When the gas-phase dissociative ionization e⁻ + InCl3(NHMe2) → InCl2(NHMe2) + Cl⁺ + 2 e⁻ is calculated with ωB97M-V//ωB97X-D3(BJ) (remark: not checked against measurements), the thermochemical threshold energy at 0 K is 17.08 eV.
When the gas-phase dissociative electron attachment e⁻ + GeCl3 → GeCl2⁻ + Cl is calculated with ωB97M-V//ωB97X-D3(BJ) (remark: not checked against measurements), the thermochemical threshold energy at 0 K is 0.47 eV.
We ran r2SCAN ΔSCF on a Si atom (bonded to 3 O at 1.63 to 1.67 Å and 1 Si at 2.49 Å; 1.3 Å from the defect's centre; 4.4 Å into the amorphous SiO2 from the electrode's outer plane) at an O vacancy (3.8 Å into the amorphous SiO2 from the electrode's outer plane) in a stack of amorphous SiO2 capacitor with Ru(0001) electrodes and 1.1 excess O atoms per nm² (remark: atoms' shifts narrowly missed their lab check; one small model of the interface; the oxide's binding energies are probably too high) and found that its core-level Si 2p binding energy (from the Fermi level, calibrated to one measured line) is 102.60 eV.
We ran r²SCAN on an O atom (bonded to 3 Ga; 3.00 Å from the defect) at interstitial H (charge +1; as a hydroxyl; nearest metals Ga at 2.4 Å, Ga at 2.5 Å, In at 2.7 Å, Ga at 2.8 Å and Ga at 3.0 Å) in amorphous indium-gallium oxide (1:5 In:Ga) (remark: not checked against measurements; a learned potential made the glass; without the cell's charged background, about 0.2 eV higher per unit of positive charge; with the core hole its sign may differ) and found that its initial-state O 1s binding-energy shift (relative to its element's mean in the defect-free film) is -0.21 eV and its initial-state O 1s binding-energy shift (relative to the same atom without the defect) is 0.18 eV.
When sphalerite-structure GaN:Er (4.17 at.% of cations) (zero pressure, one Ga46Er2N48 SQS) is calculated with r2SCAN+rVV10, the mean Bader charge of Ga is 1.65 e, the mean Bader charge of Er is 1.91 e and the mean Bader charge of N is -1.66 e.
We ran r2SCAN+rVV10 with HSE06 band edges on a Zr_Mo center in 2H-MoSe2 (remark: less sure for a partly filled d or f shell; a lower state may be missing) and found that its transition level above valence band (0/-1) is 0.33 eV and its transition level below conduction band (0/-1) is 1.06 eV.
We ran GGA-PBEsol on a free-standing wire, 0.98 nm across and running along [2-1-10], of hexagonal Co in P63/mmc (18 atoms/cell) (remark: a lower magnetic state may have been missed) and found that its density of states at the Fermi level is 0.939 states/(eV atom).
When a-In-Ga-Zn-O (In:Ga:Zn = 5:1:3) containing an H_i defect (averaged over sites, Fermi level at EC, chemical potential from ½H2) is calculated with HSE (remark: a learned potential made the glass; not checked against measurements), the formation energy (charge +1) is -1.05 eV and the formation energy (charge -1, counting only the hydride at -1) is 1.41 eV.
We ran HSE06+rVV10 on r2SCAN+rVV10 geometries on a single Pd adatom on freestanding graphene with a four-atom hole (one C and its three neighbours) passivated by one H per rim atom (6 rim atoms) (remark: the same calculation in r2SCAN+rVV10 missed its lab check) and found that its binding energy (at its deepest site, against the free atom, positive if bound) is 1.84 eV, its energy relative to the free atom (at the transition state for passing through) is -1.30 eV, its energy relative to an adatom on the pristine sheet (at its deepest site) is -0.65 eV and its energy relative to an adatom on the pristine sheet (at the transition state for passing through) is -0.12 eV.
We ran r²SCAN on an O atom (bonded to 3 In; 3.09 Å from the defect) at interstitial H (charge +1; as a hydroxyl; nearest metals In at 2.6 Å, In at 2.6 Å, In at 2.9 Å, In at 3.0 Å and In at 3.2 Å) in amorphous In2O3 (remark: such values missed their lab check; a learned potential made the glass) and found that its quadrupole coupling C_Q of ¹⁷O is -2.42 MHz and its field-gradient asymmetry η is 0.59.
We ran RPBE//rev-vdW-DF2 on *SiBr2I2 → *SiBr2I + *I on Mo3Si(110) (Si-terminated) (remark: not checked against measurements) and found that its reaction energy (each species adsorbed separately) is -0.58 eV.
When the gas-phase proton-transfer reaction MoO2Cl2 + N2H4 → MoO2(NH2NH)Cl + HCl is calculated with PBE0-D3(BJ)//ωB97X-D3(BJ) (remark: the same calculation in ωB97M-V missed its lab check on transition metals' reaction enthalpies), the reaction enthalpy at 298 K is 14.0 kJ/mol.
When a W_In center in cubic ordered In0.75Al0.25As in P-43m (ordered phase of the alloy) is calculated with r2SCAN+rVV10, the Bader charge of the W atom (defect charge +2) is 1.06 e and the Bader charge of the W atom (defect charge +1) is 1.00 e.
We ran B2GP-PLYP-D3(BJ)//ωB97X-D3(BJ) on fragmentation of a free Sn(O2CH) molecule into Sn⁺ + O2CH⁻ by inelastic electron scattering (remark: not checked against measurements) and found that its thermochemical threshold energy at 0 K is 7.72 eV.
We ran rev-vdW-DF2 on the dissociation of CH3* into CH2* and H* on Si-terminated hexagonal MoSi2(10-11) (remark: not checked against measurements) and found that its reaction energy (each species adsorbed separately) is -0.04 eV.
We ran HSE06+rVV10 on r2SCAN+rVV10 geometries on one Ga atom on free-standing graphene with a six-atom hole (one ring) whose 6 rim atoms each carry one H (remark: the same calculation in r2SCAN+rVV10 missed its lab check) and found that its binding energy (at its deepest site, against the free atom, positive if bound) is 1.12 eV, its energy relative to the free atom (at the transition state for passing through) is 0.76 eV, its energy relative to an adatom on the pristine sheet (at its deepest site) is -0.12 eV and its energy relative to an adatom on the pristine sheet (at the transition state for passing through) is 1.76 eV.
We ran HSE on a-In-Ga-Zn-O (In:Ga:Zn = 1:1:2) containing an O_i defect (site whose q = 0 optimized structure is a peroxide, cation distances 1.96 Å (Zn) and 2.16 Å (In) for one O, 2.00 and 2.25 Å (both Zn) for the other) (remark: a learned potential made the glass; not checked against measurements, and a related check on crystals missed; one site in one model) and found that its transition level above valence band (0/-2) is 1.73 eV.
We ran scalar-relativistic Hartree-Fock on an isolated Si⁰–Pt⁰ atom pair (lowest electronic state found, relative to the separated-atom limit) (remark: not checked against measurements) and found that its interaction energy (0.6 Å apart) is 867.1 eV, its interaction energy (0.7 Å apart) is 513.8 eV and its interaction energy (0.8 Å apart) is 316.8 eV.
When an O atom (bonded to 2 In and 1 Ga; 1.67 Å from the defect) at interstitial H (charge -1; as a hydroxyl; nearest metals Ga at 2.3 Å, In at 2.6 Å, In at 2.7 Å, Ga at 2.7 Å and In at 2.9 Å) in amorphous In-Ga-Zn oxide (In:Ga:Zn = 2:2:1) is calculated with r²SCAN (remark: such values missed their lab check; a learned potential made the glass; the structure isn't a minimum in HSE06; metals trap two of the electrons, and in HSE06 such forms are almost never as stable as charge +1), the quadrupole coupling C_Q of ¹⁷O is 5.07 MHz and the field-gradient asymmetry η is 0.73.
We ran LAK on purple plague (AuAl2) in Fm-3m (remark: not checked against measurements) and found that its ballistic conductance per area (across the (001) plane) is 0.735 ×10¹⁵ S/m², its ballistic conductance per area (across the (110) plane) is 0.715 ×10¹⁵ S/m², its ballistic conductance per area (across the (111) plane) is 0.757 ×10¹⁵ S/m² and its ballistic conductance per area (mean over all planes) is 0.737 ×10¹⁵ S/m².
When V_Si near the SiO2/Si(001) interface, model 3 (8.8 Å deep on the Si side of interface 2, 4 Si bonds at the site) is calculated with TASK (remark: one site in one model; a nearby site is lower; a lower state of another sort isn't counted; the defect moves or rebonds away from this site; the carrier is trapped on other atoms nearby; the same calculation in HSE06 missed its lab check), the transition level above valence band of Si (-1/-2) is 0.91 eV.
We ran CCSD(T)//ωB97X-D3(BJ) on dissociative ionization of gas-phase VOF by electron impact to give VO⁺ + F + 2e⁻ (remark: not checked against measurements; some of this molecule's thresholds have a large triples correction) and found that its thermochemical threshold energy at 0 K is 13.02 eV.
When the elementary step Al(C2H5)2Cl* + * → Al(C2H5)Cl* + C2H5* on Al-terminated RuAl(100) is calculated with optB88-vdW//rev-vdW-DF2 (remark: this method puts whole depositions too far uphill), the reaction energy (each species adsorbed separately) is 0.33 eV.
When the reaction O-[C3H9Si]* + Zr(NMe2)4 → O-Zr(NMe2)3* + [C3H9Si]NMe2 (Zr(NMe2)4 = tetrakis(dimethylamido)zirconium) at a full inhibitor layer of (dimethylamino)trimethylsilane (bound by SiMe3(NMe2) + H* → SiC3H9* + C2H7N; 2.8 per nm²), less one molecule per cell, on amorphous SiO2 with 4.1 OH/nm² (10 Pa gas pressure, 1.45 nm² cell) is calculated with transition-state theory on optB88-vdW//r2SCAN+rVV10 (remark: not checked against measurements; one patch of a glass that a learned potential made; the slab has a lower form; with estimated vibrations), the log10 of the rate constant of the reaction from the adsorbed state in s⁻¹ (250 °C) is -12.9.